Calculations on the (010) surface of MgUHf22O24N16 [P1] with DFT-r2SCAN (remark: may be polar) yield a surface energy σ of 1.33 J/m2.

Calculations on Nb7CuB16 [P6/mmm, hexagonal] (nonmagnetic calculation) with DFT-r2SCAN yield a theoretical density of 6.69 g/cc, a cohesive energy per atom of 6.79 eV/atom and a DOS(EF) of 0.289 per eV per atom.

Calculations on Pt2MoP7F24 [R3m, rhombohedral] with r2SCAN+rVV10 yield a theoretical density of 3.74 g/cc, a decomposition energy (negative if stable) of 97 meV per atom and a cohesive energy per atom of 4.27 eV/atom.

Calculations on LiMn31Si8B12 [Pm, monoclinic] with DFT-r2SCAN (remark: the magnetic order is undecided) yield a net magnetic moment μ of 1.64 Bohr magnetons per atom.